Computed values

Within DFT-r2SCAN, B1 Ru3 (Cmcm) is found to have an interband ε_2 at 0.5 eV of 116, an interband ε_2 at 0.75 eV of 93, an interband ε_2 at 1 eV of 72, an interband ε_2 at 1.25 eV of 67, an interband ε_2 at 1.5 eV of 48 and an interband ε_2 at 2 eV of 32.

Fe4 Hf1 Sb1 (F-43m) was studied in DFT-r2SCAN, where its interband ε_2 at 3 eV equals 18 and its interband ε_2 at 5 eV equals 8.8.

Within DFT-r2SCAN, Ga1 La1 Pt1 (P-6m2) is found to have an interband ε_2 at 3 eV of 9.6 and an interband ε_2 at 5 eV of 6.7.

Al2 C1 N1 Nb4 (P-3m1) was studied in DFT-r2SCAN, where its interband ε_2 at 3 eV equals 23 and its interband ε_2 at 5 eV equals 12.

Pd8 Sb1 Sn2 (Immm) was studied in DFT-r2SCAN, where its interband ε_2 at 3 eV equals 8.4 and its interband ε_2 at 5 eV equals 6.2.

Within DFT-r2SCAN, Ag1 Ba2 Ge4 Pt3 (P-4m2) is found to have an interband ε_2 at 3 eV of 6.6 and an interband ε_2 at 5 eV of 6.8.

Pt4 Sc3 Zn1 (P4/mmm) was studied in DFT-r2SCAN, where its interband ε_2 at 3 eV equals 9.7 and its interband ε_2 at 5 eV equals 13.

Within DFT-r2SCAN, Ca3Cd2Ga (P-3m1) is found to have an interband ε_2 at 0.5 eV of 79, an interband ε_2 at 0.75 eV of 18, an interband ε_2 at 1 eV of 9.7, an interband ε_2 at 1.25 eV of 7.4, an interband ε_2 at 1.5 eV of 8.3 and an interband ε_2 at 2 eV of 9.3.

Within DFT-r2SCAN, Al2 Ga1 Ni5 (I4/mmm) is found to have an interband ε_2 at 3 eV of 6.9 and an interband ε_2 at 5 eV of 12.

Within DFT-r2SCAN, BaLaCu2Si2 (P-3m1) is found to have an interband ε_2 at 0.5 eV of 29, an interband ε_2 at 0.75 eV of 38, an interband ε_2 at 1 eV of 30, an interband ε_2 at 1.25 eV of 22, an interband ε_2 at 1.5 eV of 14 and an interband ε_2 at 2 eV of 7.8.

Within DFT-r2SCAN, Ca2 Ni2 Zn3 (C2/m) is found to have an interband ε_2 at 3 eV of 9.9 and an interband ε_2 at 5 eV of 4.0.

Al2 La1 Ni1 (Cmcm) was studied in DFT-r2SCAN, where its interband ε_2 at 3 eV equals 12 and its interband ε_2 at 5 eV equals 8.4.

La4 Pd3 Si1 (Pmm2) was studied in DFT-r2SCAN, where its interband ε_2 at 3 eV equals 11 and its interband ε_2 at 5 eV equals 6.7.

Within DFT-r2SCAN, Ga2 Mg1 Pt4 Y1 (R-3m) is found to have an interband ε_2 at 3 eV of 8.3 and an interband ε_2 at 5 eV of 6.2.

C4 Ca3 Ir1 (C2/m) was studied in DFT-r2SCAN, where its interband ε_2 at 3 eV equals 12 and its interband ε_2 at 5 eV equals 3.6.

Within DFT-r2SCAN, Nb3 Ta3 Ti1 (P2_1/m) is found to have an interband ε_2 at 0.5 eV of 134, an interband ε_2 at 0.75 eV of 44, an interband ε_2 at 1 eV of 22, an interband ε_2 at 1.25 eV of 16, an interband ε_2 at 1.5 eV of 13 and an interband ε_2 at 2 eV of 10.